Simulation summary

## wz-AlN:In,La with 4.17% In and 4.17% La as percentages of all cation sites, stress-free, one quasi-random Al44In2La2N48 cell, uniform polarization reversal through the layered hexagonal structure
r2SCAN+rVV10 results
average anion displacement during polarization switching, measured against the cations: 1.194 angstrom
effective charge of an anion over its travel: -2.97 e

## polar orthorhombic (Pca21) Hf0.75Zr0.25O2 with Sc on 12.5% of the cation sites and compensating vacancies on 3.12% of the O sites, stress-free, one quasi-random Hf21Zr7Sc4O62 cell, uniform polarization reversal with the polar and spacer layers swapping roles
r2SCAN+rVV10 results
average anion displacement during polarization switching, measured against the cations: 0.452 angstrom
effective charge of an anion over its travel: -1.95 e

## polar orthorhombic (Pca21) Hf0.5Zr0.5O2 with Lu on 6.25% of the cation sites and compensating vacancies on 1.56% of the O sites, (111) film at 0% biaxial strain, one quasi-random Hf15Zr15Lu2O63 cell, uniform polarization reversal with oxygen crossing the cation planes, through Pbcm
r2SCAN+rVV10 results
average anion displacement during polarization switching, measured against the cations: 0.705 angstrom
effective charge of an anion over its travel: -2.02 e

## polar o-Hf0.5Zr0.5O2 co-doped on the cation sublattice with Sc (12.5%) and W (6.25%), stress-free, one quasi-random Hf13Zr13Sc4W2O64 cell, uniform polarization reversal with oxygen crossing the cation planes, through Pbcm
r2SCAN+rVV10 results
average anion displacement during polarization switching, measured against the cations: 0.719 angstrom
effective charge of an anion over its travel: -2.05 e

## polar orthorhombic (Pca21) Hf0.5Zr0.5O2 with Al on 6.25% of the cation sites, Ti on 3.12% of the cation sites and compensating vacancies on 1.56% of the O sites, stress-free, one quasi-random Zr15Hf14Al2TiO63 cell, uniform polarization reversal with the polar and spacer layers swapping roles
r2SCAN+rVV10 results
average anion displacement during polarization switching, measured against the cations: 0.445 angstrom
effective charge of an anion over its travel: -1.96 e

## polar orthorhombic (Pca21) Hf0.5Zr0.5O2 with Ti on 12.5% of the cation sites, (111) film at 0% biaxial strain, one quasi-random Hf14Zr14Ti4O64 cell, uniform polarization reversal through the tetragonal structure
r2SCAN+rVV10 results
remark: the tetragonal structure is distorted
average anion displacement during polarization switching, measured against the cations: 0.559 angstrom
effective charge of an anion over its travel: -1.97 e

## polar orthorhombic (Pca21) HfO2 with Ag on 6.25% of the cation sites and compensating vacancies on 4.69% of the O sites, stress-free, one quasi-random Hf30Ag2O61 cell, uniform polarization reversal through the tetragonal structure
r2SCAN+rVV10 results
remark: the tetragonal structure is no minimum here, so the path may pass by others
average anion displacement during polarization switching, measured against the cations: 0.434 angstrom
effective charge of an anion over its travel: -2.00 e

## anion-doped polar o-HfO2 with 3.12% of the anion sites occupied by N and 1.56% of the O sites vacant as charge compensation, (111) film at +2% biaxial strain, Hf32O61N2 cell, uniform polarization reversal with the polar and spacer layers swapping roles
r2SCAN+rVV10 results
average anion displacement during polarization switching, measured against the cations: 0.504 angstrom
effective charge of an anion over its travel: -1.96 e